Calculated properties

formula & symmetry & case & theory & remark & result \\
\hline
SrMgSbH & #156 & - & PBEsol & - & hole effective mass m_h* harmonically averaged over directions 0.333 m_0; VRH shear modulus G 21.60 GPa; isotropic Young's modulus in the Voigt–Reuss–Hill (VRH) scheme 53.59 GPa; C11 90.61 GPa; C12 40.75 GPa \\
In4Al2NSbAs4 & #6 & - & r²SCAN & - & lattice constant a 7.194 angstrom; lattice parameter b 4.100 angstrom; cell parameter along the c axis 10.18 angstrom; density ρ 5.247 g/cm³; mean NN distance 2.426 angstrom; cell angle beta (conventional cell) 90.03 ° \\
In4GaSb5 & #82 & - & PET-OMat-S (machine-learned potential) & - & E_f -0.11 eV atom⁻¹ \\
Sr2Au & Pnnm & +2.4% biaxial strain in the (010) plane, other dimensions held & PET-MAD-S 1.6 (machine-learned potential) & - & lowest optical-branch frequency at the BZ center (negative for an imaginary mode) 30.37 cm⁻¹ \\
Y2HfNbSi2 & #115 & - & OFR2 & - & E_f -0.67 eV atom⁻¹ \\
Y2MoO6 & #121 & - & HSE06 & - & calculated band gap E_g 5.14 eV \\
LaLuScAu3 & #139 & - & LDA & doubtful: it includes the strain energy of another functional's geometry & E_f -0.80 eV atom⁻¹ \\
CuAlSO & #10 & - & MACE-MPA-0 (machine-learned potential) & - & volume per atom 13.5 Å^3/atom \\